Cl segregating to the (21-31) twin boundary of hexagonal close-packed Ru, solute concentration at the boundary of 1 atom/0.93 nm² by r2SCAN (remark: not checked against measurements; the host has moments that may be an artifact) -> surface segregation energy from a substitutional site in bulk Ru, solute left at its as-cleaved site (negative if bound) -6.16 eV